DFT results

r2SCAN + spin-orbit coupling gives C₂₀H₃₀N₈O₈ [P-1] a VB spin splitting of 0.00 meV, a valence-band spin-splitting coefficient α of 0.00 eV Å, a conduction-band spin splitting Δ_c of 0.00 meV and a spin-splitting coefficient α for conduction electrons of 0.00 eV Å.
r2SCAN + spin-orbit coupling gives Cd1 P1 Sb1 Sr2 [Cmc2₁] a VB spin splitting of 6 meV, a valence-band spin-splitting coefficient α of 0.30 eV Å, a conduction-band spin splitting Δ_c of 0.00 meV and a spin-splitting coefficient α for conduction electrons of 0.21 eV Å.
r2SCAN + spin-orbit coupling gives Ba6AsP2Cl3 [C2/m] a VB spin splitting of 0.00 meV, a valence-band spin-splitting coefficient α of 0.00 eV Å, a conduction-band spin splitting Δ_c of 0.00 meV and a spin-splitting coefficient α for conduction electrons of 0.00 eV Å.
r2SCAN + spin-orbit coupling gives N2 Ra1 Si1 [Cmce] a VB spin splitting of 0.00 meV, a valence-band spin-splitting coefficient α of 0.00 eV Å, a conduction-band spin splitting Δ_c of 0.00 meV and a spin-splitting coefficient α for conduction electrons of 0.00 eV Å.
r2SCAN + spin-orbit coupling gives Ca3 La2 P6 U1 [C2/m] a VB spin splitting of 0.00 meV, a valence-band spin-splitting coefficient α of 0.00 eV Å, a conduction-band spin splitting Δ_c of 0.00 meV and a spin-splitting coefficient α for conduction electrons of 0.00 eV Å.
r2SCAN + spin-orbit coupling gives Au1 O1 Rb3 [P6₃/mmc] a VB spin splitting of 0.00 meV, a valence-band spin-splitting coefficient α of 0.00 eV Å, a conduction-band spin splitting Δ_c of 0.00 meV and a spin-splitting coefficient α for conduction electrons of 0.00 eV Å.
r2SCAN + spin-orbit coupling gives I5 In4 Rb1 [I4/m] a VB spin splitting of 0.00 meV, a valence-band spin-splitting coefficient α of 0.00 eV Å, a conduction-band spin splitting Δ_c of 0.00 meV and a spin-splitting coefficient α for conduction electrons of 0.00 eV Å.
r2SCAN + spin-orbit coupling gives Fr1 O3 Rb1 Se1 [P-3m1] a VB spin splitting of 0.00 meV, a valence-band spin-splitting coefficient α of 0.00 eV Å, a conduction-band spin splitting Δ_c of 0.00 meV and a spin-splitting coefficient α for conduction electrons of 0.00 eV Å.